gaseous NBr, name: nitrogen monobromide by ωB97M-V//ωB97X-D3(BJ) => Br 4p character of the excess-electron orbital in the fragmented anion 95 %, r.m.s. radius of the captured electron's orbital in the anion after dissociation 1.4 angstrom
gaseous CH3Br, name: bromomethane by ωB97M-V//ωB97X-D3(BJ) => Br 4p character of the excess-electron orbital in the fragmented anion 98 %, r.m.s. radius of the captured electron's orbital in the anion after dissociation 1.4 angstrom
gaseous HBr, name: hydrogen bromide by ωB97M-V//ωB97X-D3(BJ) (remark: the ion is at best metastable) => Br 4p character of the excess-electron orbital in the fragmented anion 58 %, H 1s character of the excess-electron orbital in the fragmented anion 36 %, proportion of the fragmented anion's extra-electron orbital not accounted for by shells occupied in the isolated atoms 5 %, r.m.s. radius of the captured electron's orbital in the anion after dissociation 1.9 angstrom